{"compound": "c-BN", "system": "+3% biaxial strain in the (110) plane, other dimensions held", "method": "GFN1-xTB (tight binding)", "CBM effective mass [m0]": 0.96}